Computed values

At the hybrid DFT (HSE06) level, the (H_i + As_Si) complex in quartz (silica) [P3_221] (total magnetic moment 1 μB for q = +1 and 0 μB for q = 0, metastable configuration at q = +1) (remark: it has rearranged away from the named sites; one charge is never the lowest (negative U); such values missed their lab check) shows a Franck–Condon relaxation energy in charge state +1 after a vertical transition from charge state 0 of 1.23 eV, a Huang-Rhys parameter for charge state +1, from the relaxed geometry of charge state 0 of 22, an effective phonon frequency ħΩ for charge state +1 in the +1/0 configuration coordinate diagram of 46 meV, a Franck–Condon relaxation energy in charge state 0 after a vertical transition from charge state +1 of 1.64 eV, a Huang-Rhys parameter for charge state 0, from the relaxed geometry of charge state +1 of 29 and an effective phonon frequency ħΩ for charge state 0 in the +1/0 configuration coordinate diagram of 50 meV.

At the scalar-relativistic LDA level, an isolated pair of neutral N and Xe atoms (lowest electronic state found, relative to the separate atoms) (remark: not checked against measurements) shows a two-body interaction energy at 1.8 Å separation of 1.540 eV, a two-body interaction energy at 2 Å separation of 1.066 eV, a two-body interaction energy at 2.2 Å separation of 0.750 eV, a two-body interaction energy at 2.4 Å separation of 0.275 eV, a two-body interaction energy at 2.6 Å separation of 0.043 eV and a two-body interaction energy at 2.8 Å separation of -0.055 eV.